Nb8C2N (C2/m) by DFT-r2SCAN -> d_NN(Nb–N) 2.06 angstrom, d_NN(Nb–C) 2.12 angstrom